Computed values

When the Rh(C₂H₅)₂Cl + Zn(C₂H₅)₂ → Rh(C₂H₅)₃ + Zn(C₂H₅)Cl TS (ligand exchange, gas phase) (reaction path with spin multiplicity 1) is calculated with ωB97X-D3(BJ), the d(Zn–Cl) of the forming bond is 4.41 Å and the Mayer bond order (MBO) of the Zn–Cl bond being formed is 0.00.